{"formula": "MgYPdRh", "sg": "F4̄3m", "xc": "LDA", "formation energy [eV/atom]": -0.73}
{"formula": "Sc3PdAl3Si2", "sg": "P-62m", "xc": "MACE-MPA-0 (machine-learned potential)", "formation energy [eV/atom]": -0.81}